First-principles data

Crystal; Symmetry; Case; Theory; Remark; Weakest principal silicon-29 hyperfine coupling [MHz]; Median-magnitude eigenvalue of A(²⁹Si) [MHz]; Silicon-29 hyperfine interaction along the principal axis of strongest coupling [MHz]
diamond cubic Si; Fd-3m; B on Si's site next to interstitial C, charge 0, spin 1/2, about C2v symmetry, nucleus: Si with 1 B at 2.04 Å and 3 Si at 2.34 to 2.39 Å, 2.97 Å from the atom with the most spin, mean of 2 alike; HSE06; the isotropic part lacks core polarization; -115; -116; -140